Calculated properties

Compound; Symmetry; Case; Method; Remark; Density of states within about 0.2 eV of the Fermi level [states/eV per atom]
tetragonal Pd5Zn2Al; I4/mmm, #139; (100) surface plane, slab thickness = 6.0 Å; r2SCAN; doubtful; 0.392
tetragonal La5RuSe4; I4/m, #87; (110) surface plane, slab thickness = 13.4 Å; vdW-DF-cx; -; 0.642